| compound | method | remark | D(0 K) [eV] |
|---|---|---|---|
| gas-phase dissociation YH2(OH)⁺ (rearranged) → YH2⁺ + OH | ωB97M-V//ωB97X-D3(BJ) | not checked against measurements | 4.65 |